At the r²SCAN level, AgMg5Se6 in C2/m shows a perceptual lightness L* of 43, an a* of -1, a yellowness (b*) of -9 and a C* of 9.
At the r²SCAN level, NiPtSi in No. 129 shows a rigidity modulus of 78.1 GPa, a Young's modulus E of 211 GPa, a Poisson's ratio (μ) of 0.35, a ρ of 12.3 g/cm^3, an incompressibility K of 229 GPa and an AU of 0.25.
At the r²SCAN level, BaZrN2 in No. 122 shows a formation energy per atom of -1.45 eV/atom.
At the r²SCAN level, La3Ni2PtZn3 in No. 189 shows a rigidity modulus of 27.9 GPa, a Young's modulus E of 75.0 GPa, a Poisson's ratio (μ) of 0.34, a ρ of 8.36 g/cm^3, an incompressibility K of 78.8 GPa and an AU of 0.27.
According to r2SCAN+rVV10, Li2BaGeTeSe3 in No. 8 has a lithium electric field gradient (Vzz) of 0.151 ×10²¹ V/m², a η of the EFG at Li of 0.17, an abs(CQ) for Li of 0.146 MHz, a position of the highest-frequency peak in the lithium NQR spectrum of 0.073 MHz, a barium electric field gradient (Vzz) of -2.28 ×10²¹ V/m² and a η of the EFG at Ba of 0.47.
At the r2SCAN + SOC level, yellow-phase CsSnI3 in Pnma shows a spin-orbit-induced spin splitting in the valence band of 0.00 meV, a spin-splitting coefficient αVB of 0.00 eV Å, an energy separation of the spin-split conduction bands of 0.00 meV and a spin-splitting coefficient αCB of 0.00 eV Å.
According to r²SCAN, FePt (iron platinum) in No. 12 has a 400–700 nm absorption cross section per volume of a sphere in water in the small-particle limit of 13 μm²/μm³ and a 700–1350 nm absorption cross section per volume of a sphere in water in the small-particle limit of 4.5 μm²/μm³.
At the r²SCAN level, Sc2Mg2Zn15 in R-3m shows a perceptual lightness L* of 84, an a* of -2, a yellowness (b*) of -3 and a C* of 3.
According to r²SCAN, Zr3Co2In3 in No. 189 has an average volume per atom of 19.1 A^3/atom.
At the HSE level, SrAgP2O7 in No. 14 shows a max abs(m) in Ag atomic spheres of 0.55 Bohr magnetons.
At the r2SCAN+rVV10 level, the 99Ru Mössbauer spectrum of RuBr4 in P2/m shows a Ru Mössbauer isomer shift with respect to ruthenium metal of -0.47 mm/s, a Ru quadrupole coupling constant of 0.49 mm/s, a ruthenium electric field gradient (Vzz) of 6.34 ×10²¹ V/m² and a η of the EFG at Ru of 0.43.
At the r²SCAN level, Rb3YPu2O9 in P3m1 shows an electron effective mass of 15.00 m_e.
According to r²SCAN, MgZr(BO3)2 in No. 148 has a Bader partial charge averaged over Mg sites of 1.78 e, a Bader partial charge averaged over Zr sites of 2.77 e, a Bader partial charge averaged over B sites of 2.42 e and a Bader partial charge averaged over O sites of -1.57 e.
At the r²SCAN level, 193Ir Mössbauer spectroscopy of La2Ir4AuSn3 in No. 115 shows a ⟨δ⟩ relative to Ir metal of -0.23 mm/s.
At the r²SCAN level, Hf3CoNi2Al3 in No. 189 shows a (ρλ)_max (worst transport axis) of 43.9 ×10⁻¹⁶ Ω m².
At the r2SCAN+rVV10 shifted to the HSE06 gap level, Ba3B2S6 in C2/m shows a n (λ = 589 nm, E at 26° to a) of 2.05, a nb(589 nm) of 2.33 and a refractive index n for 589 nm light polarised at 14° to the c axis of 2.34.
At the r²SCAN level, Ti2Ge3 in Cmce shows an elastic stiffness constant C44 of 56.7 GPa, an elastic stiffness constant C55 of 66.2 GPa and an elastic stiffness constant C66 of 48.7 GPa.
According to r2SCAN+U, V3O4F2 in No. 1 has an average volume per atom of 10.6 A^3/atom.
According to r²SCAN, 155Gd Mössbauer spectroscopy of LiEuGdS3 in No. 12 has a Gd IS (vs. SmPd3 source) of 0.51 mm/s, a Gd quadrupole coupling constant of 0.39 mm/s, a gadolinium electric field gradient (Vzz) of 0.88 ×10²¹ V/m² and a η of the EFG at Gd of 0.74.
According to r²SCAN, LaIrCuAl5 in Imm2 has an average volume per atom of 18.0 A^3/atom.
According to r²SCAN, Sr2Rh3AuSn4 in No. 115 has a plasma frequency of 4.18 eV, a vF,rms of 5.16 ×10⁵ m/s, a figure of merit ρ0λ of 15.1 ×10⁻¹⁶ Ω m², an ωp,min of 2.70 eV, a largest principal plasma frequency of 4.75 eV and an electrical resistivity times electron mean free path (ρ·λ) for transport along the best axis of 11.7 ×10⁻¹⁶ Ω m².
According to r2SCAN+U, FeAl2O4 (iron aluminate) in No. 141 has a mean local plus induced spin moment per Fe atom of 4 Bohr magnetons.
At the r²SCAN level, Mg2AlTi3S8 in No. 166 shows a B0 of 81 GPa.
At the r2SCAN+rVV10 level, Na2Mg(SO3)2·2H2O in P-1 shows an in-plane electron effective mass of 1.2 m_e, a density of states effective mass for electrons of 1.3 m_e, a 300 K effective density of conduction-band states NC of 3.6e+19 cm^-3, an energy distance from the lowest conduction band to the next of 0.49 eV, a hole effective mass mp* of 27 m_e and an in-plane hole effective mass of 34 m_e.